Simulation summary

Sc-doped wurtzite AlN with Sc on 41.7% of cation sites, (0001) film at -2% biaxial strain, one quasi-random Al28Sc20N48 cell by DFT-r2SCAN (remark: not checked against measurements) -> ε11^S (static, ⊥ c) 9.64, clamped static relative permittivity along the c axis 12.26
Y-doped wurtzite AlN with Y on 8.33% of cation sites, (0001) film at +1% biaxial strain, one quasi-random Al44Y4N48 cell by r²SCAN+rVV10 (remark: not checked against measurements) -> ε11^S (static, ⊥ c) 8.62, clamped static relative permittivity along the c axis 10.51
La-doped wurtzite AlN with La on 33.3% of cation sites, (0001) film at -3% biaxial strain, one quasi-random Al32La16N48 cell by DFT-PBEsol (remark: not checked against measurements) -> ε11^S (static, ⊥ c) 16.56, clamped static relative permittivity along the c axis 18.83
wurtzite AlN with Be on 8.33% of the cation sites and Hf on 8.33% of the cation sites, stress-free, one quasi-random Al40Be4Hf4N48 cell by DFT-PBEsol -> ε11^S (static, ⊥ c) 9.22, clamped static relative permittivity along the c axis 13.19
wurtzite AlN with Mg on 8.33% of the cation sites and Zr on 8.33% of the cation sites, (0001) film at -1% biaxial strain, one quasi-random Al40Mg4Zr4N48 cell by DFT-r2SCAN (remark: not checked against measurements) -> ε11^S (static, ⊥ c) 8.49, clamped static relative permittivity along the c axis 10.86
wurtzite AlN with Zn on 16.7% of the cation sites and V on 8.33% of the cation sites, stress-free, one quasi-random Al36Zn8V4N48 cell by DFT (LDA) (remark: the gap is narrow, which makes responses unsure) -> ε11^S (static, ⊥ c) 10.19, clamped static relative permittivity along the c axis 12.22
zirconium-doped wurtzite AlN (12.5% of the cation sites) with 4.17% compensating cation vacancies, stress-free, one quasi-random Al40Zr6N48 cell by r²SCAN+rVV10 -> ε11^S (static, ⊥ c) 8.90, clamped static relative permittivity along the c axis 13.25
Er-doped wurtzite GaN with Er on 50% of cation sites, stress-free, one quasi-random Ga24Er24N48 cell by DFT-HSE06 (remark: not checked against measurements) -> ε11^S (static, ⊥ c) 11.36, clamped static relative permittivity along the c axis 15.29
B-doped wurtzite Al0.67Sc0.33N with B on 8.33% of cation sites, (0001) film at +3% biaxial strain, one quasi-random Al28Sc16B4N48 cell by DFT-r2SCAN (remark: not checked against measurements) -> ε11^S (static, ⊥ c) 10.66, clamped static relative permittivity along the c axis 18.54
wurtzite GaN with Sc on 8.33% of the cation sites, (0001) film at -1% biaxial strain, one quasi-random Ga44Sc4N48 cell by DFT-r2SCAN (remark: not checked against measurements) -> ε11^S (static, ⊥ c) 9.65, clamped static relative permittivity along the c axis 10.98
Lu-doped wurtzite AlN with Lu on 8.33% of cation sites, (0001) film at -2% biaxial strain, one quasi-random Al44Lu4N48 cell by DFT-r2SCAN (remark: not checked against measurements) -> ε11^S (static, ⊥ c) 7.94, clamped static relative permittivity along the c axis 9.47
Mg-doped wurtzite ZnO with Mg on 75% of cation sites, stress-free, one quasi-random Mg36Zn12O48 cell by r²SCAN+rVV10 (remark: not checked against measurements) -> ε11^S (static, ⊥ c) 5.92, clamped static relative permittivity along the c axis 7.21
wurtzite ZnO co-doped with Li (16.7% of cation sites) and Sc (16.7% of cation sites), stress-free, one quasi-random Zn32Li8Sc8O48 cell by DFT-HSE06 (remark: not checked against measurements) -> ε11^S (static, ⊥ c) 8.75, clamped static relative permittivity along the c axis 13.69
La-doped wurtzite AlN with La on 8.33% of cation sites, stress-free, one quasi-random Al44La4N48 cell by DFT-HSE06 -> ε11^S (static, ⊥ c) 9.28, clamped static relative permittivity along the c axis 11.18
Y-doped wurtzite Al0.75Sc0.25N with Y on 4.17% of cation sites, stress-free, one quasi-random Al34Sc12Y2N48 cell by DFT (LDA) -> ε11^S (static, ⊥ c) 9.76, clamped static relative permittivity along the c axis 13.12
Ga-doped wurtzite Al0.75Sc0.25N with Ga on 16.7% of cation sites, (0001) film at 0% biaxial strain, one quasi-random Al28Sc12Ga8N48 cell by DFT-PBEsol (remark: not checked against measurements) -> ε11^S (static, ⊥ c) 9.90, clamped static relative permittivity along the c axis 12.75
La-doped wurtzite GaN with La on 16.7% of cation sites, (0001) film at -2% biaxial strain, one quasi-random Ga40La8N48 cell by DFT-r2SCAN (remark: not checked against measurements) -> ε11^S (static, ⊥ c) 12.38, clamped static relative permittivity along the c axis 14.32
wurtzite Al0.67Sc0.33N with La on 12.5% of the cation sites, stress-free, one quasi-random Al26Sc16La6N48 cell by DFT-HSE06 -> ε11^S (static, ⊥ c) 11.67, clamped static relative permittivity along the c axis 15.46
wurtzite GaN co-doped with Ca (16.7% of cation sites) and Si (16.7% of cation sites), (0001) film at +2% biaxial strain, one quasi-random Ga32Ca8Si8N48 cell by DFT-PBEsol (remark: not checked against measurements) -> ε11^S (static, ⊥ c) 12.20, clamped static relative permittivity along the c axis 12.65
silicon-doped wurtzite GaN (6.25% of the cation sites) with 2.08% compensating cation vacancies, stress-free, one quasi-random Ga44Si3N48 cell by r²SCAN+rVV10 (remark: not checked against measurements) -> ε11^S (static, ⊥ c) 9.66, clamped static relative permittivity along the c axis 10.56
Mg-doped wurtzite ZnO with Mg on 66.7% of cation sites, (0001) film at +1% biaxial strain, one quasi-random Mg32Zn16O48 cell by r²SCAN+rVV10 (remark: not checked against measurements) -> ε11^S (static, ⊥ c) 6.24, clamped static relative permittivity along the c axis 7.76
wurtzite Ga0.75Sc0.25N with O on 6.25% of the anion sites and compensating vacancies on 2.08% of the cation sites, stress-free, one quasi-random Ga35Sc12N45O3 cell by DFT-PBEsol (remark: not checked against measurements) -> ε11^S (static, ⊥ c) 10.73, clamped static relative permittivity along the c axis 13.50
wurtzite GaN co-doped with Zn (16.7% of cation sites) and Hf (16.7% of cation sites), stress-free, one quasi-random Ga32Zn8Hf8N48 cell by DFT-HSE06 (remark: not checked against measurements) -> ε11^S (static, ⊥ c) 10.39, clamped static relative permittivity along the c axis 13.27
Ga-doped wurtzite Al0.67Sc0.33N with Ga on 16.7% of cation sites, (0001) film at 0% biaxial strain, one quasi-random Al24Sc16Ga8N48 cell by DFT (LDA) (remark: not checked against measurements) -> ε11^S (static, ⊥ c) 10.09, clamped static relative permittivity along the c axis 13.72